First-principles data

## Co at the Σ7 (321) symmetric tilt boundary with a [1̄11] tilt axis in fcc copper, substituted for Cu, areal solute concentration 4.18 atoms/nm²
r²SCAN results
remark: the solute's site lies off the boundary plane
shortest cobalt-copper distance: 2.45 angstrom
net atomic charge of the Co solute from Bader analysis: 0.21 e
additional expansion perpendicular to the boundary plane vs. the clean boundary: 0.00 angstrom
Co solute magnetic moment: 1.84 μB